- a-HfO<sub>2</sub> with an OH site density of 6.7 sites/nm², reaction Ge2H6 → Ge2H5* + H* (with the H going to the surface's O), 1.19 nm² surface unit cell, gas-phase pressure of 10 Pa: transition-state theory on rev-vdW-DF2//r2SCAN+rVV10 (remark: this method missed its lab check on sticking probabilities; one patch of a glass that a learned potential made; other bonds change too; with estimated vibrations) log10 of the first-order rate constant for reaction of the adsorbed species, in s⁻¹, at 250 °C 5.3
- bare TiN(100), reaction NiCp2 → Ni(C5H5)* + C5H5* (NiCp2 = bis(cyclopentadienyl)nickel), 1.16 nm² cell, gas at 10 Pa: transition-state theory on rev-vdW-DF2//r2SCAN+rVV10 (remark: this method missed its lab check on sticking probabilities; from a constrained structure, not a true saddle; the adsorbed molecule has a nearly broken bond; with estimated vibrations) activation energy of the reaction from the adsorbed state, from the local Arrhenius slope at 250 °C 0.50 eV, log10 of the first-order rate constant for reaction of the adsorbed species, in s⁻¹, at 250 °C 8.3